DFT results

With DFT-r2SCAN, we obtain for a neutral Ni vacancy in WNiPt in Imm2 a vacancy-induced change in total magnetic moment of 0.00 μ_B. Calculations on a neutral V$_{\mathrm{O}}$ center in NbCoO$_4$ in #12 with DFT-r2SCAN yield a vacancy-induced change in total magnetic moment of 0.00 μ_B. With r2SCAN+rVV10, we obtain for a neutral V$_{\mathrm{Ra}}$ center in Bi$_4$Ra$_3$Li$_4$ in #71 a vacancy-induced change in total magnetic moment of 0.00 μ_B. With DFT-r2SCAN, we obtain for a neutral V$_{\mathrm{N}}$ center in HfCeO$_2$N in #33 a vacancy-induced change in total magnetic moment of 0.16 μ_B. Calculations on a neutral O vacancy in MgBAsO5 in P21/c with DFT-r2SCAN yield a vacancy-induced change in total magnetic moment of 0.00 μ_B. With DFT-PBEsol, we obtain for a neutral V$_{\mathrm{Al}}$ center in Zr$_{20}$Al$_6$N$_{15}$ in #38 a vacancy-induced change in total magnetic moment of 0.00 μ_B. Calculations on a neutral V$_{\mathrm{O}}$ center in Ta$_2$Ni$_2$Mg$_2$O$_9$ in #165 with r2SCANh yield a vacancy-induced change in total magnetic moment of 0.00 μ_B. Calculations on a neutral Mo vacancy in W16Mo15Ru in Immm with DFT-r2SCAN yield a vacancy-induced change in total magnetic moment of 0.00 μ_B. Calculations on a neutral V$_{\mathrm{O}}$ center in Th$_2$Ag$_3$NaO$_6$ in #12 with DFT-r2SCAN yield a vacancy-induced change in total magnetic moment of 0.00 μ_B. With DFT-r2SCAN, we obtain for a neutral V$_{\mathrm{O}}$ center in zinc orthoborate (Zn$_3$(BO$_3$)$_2$) in #58 a vacancy-induced change in total magnetic moment of 0.00 μ_B. With DFT-r2SCAN, we obtain for a neutral V$_{\mathrm{C}}$ center in GeSi$_7$C$_8$ in #160 a vacancy-induced change in total magnetic moment of 1.06 μ_B. Calculations on a neutral Zn vacancy in Zn2Sn5P8 in P-42m with DFT-r2SCAN yield a vacancy-induced change in total magnetic moment of 0.00 μ_B. Calculations on a neutral V$_{\mathrm{O}}$ center in InAlB$_2$O$_6$ in #148 with DFT-r2SCAN yield a vacancy-induced change in total magnetic moment of 0.00 μ_B. Calculations on a neutral V$_{\mathrm{O}}$ center in TiGe$_2$O$_6$ in #136 with DFT-r2SCAN (remark: unsure) yield a vacancy-induced change in total magnetic moment of 0.00 μ_B. With DFT-r2SCAN, we obtain for a neutral V$_{\mathrm{O}}$ center in Sn$_3$Ba$_2$O$_8$ in #12 a vacancy-induced change in total magnetic moment of 0.00 μ_B. With DFT-r2SCAN, we obtain for a neutral v$_{\mathrm{In}}$ center in V$_2$Ti$_4$In$_2$N$_5$ in #164 a vacancy-induced change in total magnetic moment of 0.11 μ_B.